Calculated properties

formula  symmetry  method  net magnetization [μ_B/atom]
triclinic La₂MgMoO₆  P1̄  r2SCAN+U  0.0
Cr(BF4)2  C2/c  r2SCAN+U  0.4